First-principles data

Sc2NiGe (P21/m) was studied in r2SCAN, where its imaginary dielectric function ε_2 (interband only) at 0.5 eV equals 37, its imaginary dielectric function ε_2 (interband only) at 0.75 eV equals 30, its imaginary dielectric function ε_2 (interband only) at 1 eV equals 42, its imaginary dielectric function ε_2 (interband only) at 1.25 eV equals 33, its imaginary dielectric function ε_2 (interband only) at 1.5 eV equals 25 and its imaginary dielectric function ε_2 (interband only) at 2 eV equals 18.
tetragonal InPt₁₂Mg₃ (P4/mmm) was studied in r2SCAN, where its imaginary dielectric function ε_2 (interband only) at 3 eV equals 12 and its imaginary dielectric function ε_2 (interband only) at 5 eV equals 5.9.